{"formula": "CHC(CF3)(O)O/Ir(100)", "xc": "optB88-vdW//rev-vdW-DF2", "remark": "the same calculation in rev-vdW-DF2 missed its lab check", "formation energy referenced to gas-phase CH4, H2O, HF and H2 [eV]": 4.82}
{"formula": "an O vacancy holding one H in amorphous Ga-Sn oxide (Ga:Sn = 1:1)", "case": "mean over sites, Fermi level at the conduction band minimum, against ½O2 and ½H2", "xc": "hybrid DFT (HSE06)", "remark": "a learned potential made the glass; not checked against measurements", "formation energy of the defect in the +1 charge state [eV]": 3.26}
{"formula": "S on O's site near the interface of amorphous HfO2 on monolayer MoS2", "case": "1.4 Å into the amorphous HfO2 from interface 2, at a site bonded to 4 Hf, Fermi level at the VBM of monolayer MoS2, against orthorhombic S8 and O2 molecules", "xc": "r²SCAN+rVV10", "remark": "one site in one model; includes a wider rearrangement of the stack; not checked against measurements", "formation energy, charge state +1 [eV]": 3.39, "formation energy, charge state 0 [eV]": 4.06}
{"formula": "Hf/N-terminated HfN(100) with adsorbed Hf(NH3)Cl", "xc": "r²SCAN+rVV10//rev-vdW-DF2", "remark": "the same calculation in rev-vdW-DF2 missed its lab check", "formation energy (reference phases: Hf(s), HCl(g), NH3(g), H2(g)) [eV]": -2.33}
{"formula": "near-interfacial Fe_i defect in the SiO2-on-Si(001) structure (model #2)", "case": "1.5 Å into the Si from interface 1, bonded to 4 O at charge +2, bonded to 6 Si at charge -2, Fermi level at the VBM of Si, against bcc Fe", "xc": "DFT (r2SCAN)", "remark": "one site in one model; includes a wider rearrangement of the stack; the defect moves or rebonds away from this site; not checked against measurements", "formation energy, charge state 0 [eV]": 2.10}
{"formula": "Al(CH3)I on Al-terminated ZrAl3(110) with the ZrAl₃-type (D0₂₃) structure", "xc": "RPBE//rev-vdW-DF2", "remark": "the same calculation in rev-vdW-DF2 missed its lab check; some starts fell apart, so it may be short-lived", "formation energy (reference phases: Al(s), CH4(g), HI(g), H2(g)) [eV]": -1.03}
{"formula": "CH2CCH on Al/Rh-terminated RhAl(110) with 5.9 preadsorbed Al(CH3) per nm²", "case": "slab cell with a surface area of 1.01 nm²", "xc": "RPBE//rev-vdW-DF2", "remark": "the same calculation in rev-vdW-DF2 missed its lab check on clean surfaces; an adsorbed state may be short-lived", "formation energy ΔEf with respect to gaseous CH4 and H2 [eV]": 6.56, "adsorption energy difference from the bare surface (positive if weaker) [eV]": 2.25}
{"formula": "AlHCp adsorbed on Al-terminated NiAl(100)", "xc": "optB88-vdW//rev-vdW-DF2", "remark": "the same calculation in rev-vdW-DF2 missed its lab check; an adsorbate's ring lies on the surface, and has nearly left its metal", "ΔEf (vs. Al(s), CH4(g), H2(g)) [eV]": 3.41}